bare Au(111), ordered monolayer of the amine C4H11N (R-NH2 → RNH2*, R = butyl), 4.58 molecules per nm², 1 per cell / r2SCAN+rVV10 on rev-vdW-DF2 geometries (remark: this kind of calculation missed its lab check; such changes were mostly too negative; without the herringbone reconstruction) / change in work function on coating: -2.69 eV
second transition state in the aqueous cleavage of the In-O bond of In(OH)2(H2O)-OIn(OH)2(H2O) (a cluster model of In2O3) by acetic acid, 3 further explicit waters, etchant at 1 mol/L, a path on which the metal first binds the new group; at this point: In-O forms / ωB97M-V/SMD//B3LYP-D4 / In-O Wiberg bond order (bond to the leaving group): 0.42 / intrinsic atomic orbital charge on the central In: 1.53 e / intrinsic atomic orbital charge on the leaving O: -0.90 e / In-O Wiberg bond order (forming bond): 0.16